First-principles data

[r2SCAN+rVV10] (111) surface of iridium with 25% of its fcc hollows occupied by oxygen in a 2×2 superstructure, surface Ir atom (bonded to 12 Ir; 3.4 Å below the surface's top heavy atom; one of 16 alike): Ir-Ir bond length (min) = 2.67 angstrom, maximum bond distance r_max(Ir–Ir) = 2.77 angstrom